First-principles data

1. triclinic C12H11Cl3CoN6 (P-1): rVV10 lowest optical phonon at the zone centre (negative if imaginary) 17.50 cm⁻¹
2. monoclinic CuAg (P2_1/m): MACE-MPA-0 (machine-learned potential) (remark: doubtful) lowest optical phonon at the zone centre (negative if imaginary) 72.29 cm⁻¹
3. cubic SnC2N4 (Pn-3m): MACE-MPA-0 (machine-learned potential) lowest optical phonon at the zone centre (negative if imaginary) -112.8 cm⁻¹
4. tetragonal zinc aluminate (P-42m): MACE-MPA-0 (machine-learned potential) lowest optical phonon at the zone centre (negative if imaginary) 157.7 cm⁻¹
5. tetragonal MgCu2Ga (I-4m2): MACE-MPA-0 (machine-learned potential) lowest optical phonon at the zone centre (negative if imaginary) 112.7 cm⁻¹
6. orthorhombic Nb15V (Cmmm): MACE-MPA-0 (machine-learned potential) lowest optical phonon at the zone centre (negative if imaginary) 74.24 cm⁻¹
7. cubic LiZrIrSn (F-43m): HSE06 lowest optical phonon at the zone centre (negative if imaginary) 157.8 cm⁻¹
8. hexagonal RbKNaAs (P6_3mc): PBEsol lowest optical phonon at the zone centre (negative if imaginary) 45.39 cm⁻¹, onset of strong absorption (10 per μm) 1.636 eV, reflectance at 589 nm 37.63 %, refractive index at 589 nm 2.674, extinction coefficient at 589 nm 1.911, refractive index at 193 nm 0.931
9. rhombohedral Fe2CoMn3Ni2 (R3m): PET-OMat-S (machine-learned potential) lowest optical phonon at the zone centre (negative if imaginary) 59.88 cm⁻¹
10. tetragonal Hf3FeCo2 (P4/mmm): PET-OMat-S (machine-learned potential) lowest optical phonon at the zone centre (negative if imaginary) 63.77 cm⁻¹
11. Ag2B (P63/mmc): MACE-MPA-0 (machine-learned potential) lowest optical phonon at the zone centre (negative if imaginary) 38.50 cm⁻¹
12. triclinic C6H2B2Cl2O4 (P-1): HSE06+D3(BJ) lowest optical phonon at the zone centre (negative if imaginary) 44.90 cm⁻¹
13. tetragonal Ti2IrPtNi2Zn2 (P-4m2): PET-OMat-S (machine-learned potential) lowest optical phonon at the zone centre (negative if imaginary) -42.73 cm⁻¹
14. tetragonal Fe5GaPb2 (I4/mmm): PET-OMat-S (machine-learned potential) lowest optical phonon at the zone centre (negative if imaginary) -60.26 cm⁻¹
15. BaAgLiSe2 (Cmme): SevenNet-l3i5+D3(BJ) (machine-learned potential) lowest optical phonon at the zone centre (negative if imaginary) -195.1 cm⁻¹
16. rhombohedral CaZn2Ga (R-3m): PBEsol lowest optical phonon at the zone centre (negative if imaginary) 29.86 cm⁻¹
17. Sc3In2N5 (Immm): SevenNet-0 (machine-learned potential) lowest optical phonon at the zone centre (negative if imaginary) 110.8 cm⁻¹
18. trigonal HgCd2S2Se (P3m1): Stillinger-Weber (force field) lowest optical phonon at the zone centre (negative if imaginary) 54.75 cm⁻¹
19. MgCd7S5Se3 (P3m1): SevenNet-0 (machine-learned potential) lowest optical phonon at the zone centre (negative if imaginary) 18.14 cm⁻¹
20. FeCoPt (Pnma): EAM (force field) lowest optical phonon at the zone centre (negative if imaginary) 64.75 cm⁻¹
21. tetragonal Ba2IrCuO6 (I4/m): MACE-MPA-0 (machine-learned potential) lowest optical phonon at the zone centre (negative if imaginary) -41.45 cm⁻¹
22. rhombohedral Cu7S5SeTe (R3m): PET-OMat-S (machine-learned potential) lowest optical phonon at the zone centre (negative if imaginary) 20.15 cm⁻¹
23. triclinic C6H16Al2Cl4N2 (P-1): rVV10 lowest optical phonon at the zone centre (negative if imaginary) 47.22 cm⁻¹
24. tetragonal Sr2CoBiO6 (I4/m): PBEsol lowest optical phonon at the zone centre (negative if imaginary) -61.97 cm⁻¹